Calculated properties

At the r²SCAN level, LiLuF4 (I4/mcm) shows an E_form of -4.0 eV per atom. At the PBEsol level, YSb2O6 (P-31m) shows a cell volume per atom of 14 Å³ per atom. At the r²SCAN level, BaB2O2(OH)2 (C2/m) shows an ε_inf of 2.71, a frequency of the softest optical mode at the Brillouin-zone center of -118 1/cm and a highest phonon frequency at Γ with the non-analytical term correction of 2972 1/cm. At the r²SCAN+rVV10 level, Na8Ni3Ga4 (P-3m1) shows a solar absorptance of a flat surface of 24 %, a localized surface plasmon resonance quality factor −ε1/ε2 at 555 nm of 1.76, a reflectance R at λ = 555 nm of 70 %, a visible light transmittance of a film 10 nm thick of 65 %, an absolute reflectance anisotropy between polarizations at 555 nm of 1 points and a ratio of the second-largest to the largest principal plasma energy of 1.